Computed values

Crystal & Symmetry & Functional & Remark & Result \\
\hline
KAuSe & Pnma & TASK & - & harmonic average of the effective mass of holes over crystal directions 1.949 mₑ \\
As4 Ca3 Cu2 Mg2 & P$\bar{3}$m1, no. 164 & HLE17 & - & harmonic average of the effective mass of holes over crystal directions 0.185 mₑ \\
Be4 Hg1 S1 Se4 & R3m, no. 160 & r²SCAN+rVV10 & - & harmonic average of the effective mass of holes over crystal directions 0.497 mₑ \\
mercury(II) cyanamide & I$\bar{4}$2d, no. 122 & PBEsol & doubtful & harmonic average of the effective mass of holes over crystal directions 1.432 mₑ \\
ordered Cd$_2$Ta$_{0.5}$Nb$_{0.5}$N$_3$ & C2, no. 5 & LDA & doubtful & harmonic average of the effective mass of holes over crystal directions 1.366 mₑ \\
ordered Sc$_{0.25}$In$_{0.25}$Al$_{0.5}$N & R$\bar{3}$m, no. 166 & LDA & - & harmonic average of the effective mass of holes over crystal directions 0.703 mₑ \\
Hf1 S3 Se3 Sn2 & R3, no. 146 & rVV10 & doubtful: two programs disagree under rVV10 & harmonic average of the effective mass of holes over crystal directions 0.987 mₑ \\
As1 Mg2 P1 Sr1 & P3m1, no. 156 & TASK & - & harmonic average of the effective mass of holes over crystal directions 0.422 mₑ \\
Sb1 Sc1 Se1 Te2 & C2/m, no. 12 & LDA & - & harmonic average of the effective mass of holes over crystal directions 0.384 mₑ \\
Al1 As1 Ga2 Sb2 & Imm2, no. 44 & PBEsol & - & harmonic average of the effective mass of holes over crystal directions 0.088 mₑ; G$_{VRH}$ 33.65 GPa; modulus of elasticity (Hill average) 84.54 GPa; Voigt-Reuss-Hill Poisson ratio ν$_{VRH}$ 0.256; empirical Vickers hardness estimate 5.082 GPa \\
Mo2O2Br7Cl & P1 & rVV10 & doubtful & harmonic average of the effective mass of holes over crystal directions 1.047 mₑ \\
Hg1 K2 Se1 & Fm$\bar{3}$m, no. 225 & mTASK & - & harmonic average of the effective mass of holes over crystal directions 0.856 mₑ \\
I3 In2 Na1 & Immm, no. 71 & SCAN+rVV10 & - & harmonic average of the effective mass of holes over crystal directions 0.444 mₑ \\
Li1 Pd1 Sn1 Y1 & F$\bar{4}$3m, no. 216 & PBEsol & - & harmonic average of the effective mass of holes over crystal directions 0.259 mₑ; G$_{VRH}$ 52.32 GPa; modulus of elasticity (Hill average) 132.0 GPa; c$_{11}$ 138.0 GPa; c$_{12}$ 69.05 GPa \\
MoWO6 & Cmm2 & AM05 & doubtful & harmonic average of the effective mass of holes over crystal directions 1.685 mₑ \\
NaCl-type silver(I) chloride & - & GLLB-SC & - & harmonic average of the effective mass of holes over crystal directions 0.694 mₑ \\
Cl4 Fr2 Sn1 & I4/mmm, no. 139 & rMS-RPBEl & - & harmonic average of the effective mass of holes over crystal directions 0.283 mₑ \\
Ba5 Bi2 O2 & P4/mmm, no. 123 & WC & doubtful: the gap is so narrow that the bands may be inverted & harmonic average of the effective mass of holes over crystal directions 0.149 mₑ \\
Cl6 K1 Na1 Te1 & P312, no. 149 & PBEsol & doubtful & harmonic average of the effective mass of holes over crystal directions 3.420 mₑ \\
Ag1 Cd1 H6 Rh1 & F$\bar{4}$3m, no. 216 & r²SCAN & - & harmonic average of the effective mass of holes over crystal directions 0.825 mₑ \\
ordered Sr$_{0.5}$Ca$_{0.5}$NbNO$_2$ & I4mm, no. 107 & MS1 & - & harmonic average of the effective mass of holes over crystal directions 1.073 mₑ \\
Al1 Fe4 Si2 V1 & R$\bar{3}$m, no. 166 & PBEsol & doubtful: the gap is so narrow that the bands may be inverted & harmonic average of the effective mass of holes over crystal directions 0.329 mₑ \\
As1 Ba2 N1 Zn1 & P2$_1$/m, no. 11 & PBEsol & - & harmonic average of the effective mass of holes over crystal directions 0.268 mₑ; G$_{VRH}$ 24.22 GPa; modulus of elasticity (Hill average) 61.96 GPa; Voigt-Reuss-Hill Poisson ratio ν$_{VRH}$ 0.279; longitudinal sound speed in the polycrystalline material 3.739 km s⁻¹ \\
Br6 K1 Na1 Pb1 Sn1 & R3, no. 146 & LDA & - & harmonic average of the effective mass of holes over crystal directions 0.490 mₑ \\